Calculated properties

- C3 Si1 Ta3 Ti1 (R3m, #160): MACE-MPA-0 (machine-learned potential) bulk modulus 208 GPa
- Be4 Te5 Zn1 (I-4m2, #119): PET-OMat-S+D3(BJ) (machine-learned potential) bulk modulus 58 GPa
- Pt4Cu3Sn (I4/mmm): DFT-PBEsol bulk modulus 216 GPa
- Pt6 Sn1 Ta1 (P4/mmm, #123): PET-MAD-S 1.6 (machine-learned potential) bulk modulus 180 GPa
- Mo4 Ni1 (Fmmm, #69): SevenNet-0 (machine-learned potential) bulk modulus 235 GPa
- Bi1 Cd1 Pb1 Sb1 (I212121, #24): PET-OMat-S (machine-learned potential) bulk modulus 30 GPa
- As2 K3 Na6 O12 Sb1 (I222, #23): SevenNet-0 (machine-learned potential) bulk modulus 36 GPa
- Ag1 In6 Sn1 (P4/mmm, #123): PET-MAD-S 1.6 (machine-learned potential) (remark: doubtful: it relaxed to a cell whose proportions differ from the given one's by over 8%) bulk modulus 47 GPa